Calculated properties

Within DFT (r2SCAN), AgZnIn4 (P4/mmm) is found to have a reflectance trough wavelength of 400 nm and a reflectance at the local minimum of the reflection spectrum of 75 %.